First-principles data

Q: What does HSE06 give for monoclinic Br2 Cl2 I2 Rb2 Te1 [C2/m]?
A: The calculated min. direct gap is 2.867 eV and the m$_h$* (harmonic average over directions) is 1.263 mₑ.

Task: estimate the PET-OMat-S (machine-learned potential) result for Sc4Pt3Zn [P4/mmm] (+0.8% biaxial strain in the (001) plane).
Answer: ΔE vs. the undeformed cell 1.219 meV per atom and mean in-plane stress σ$_∥$ (positive = tensile) 1.362 GPa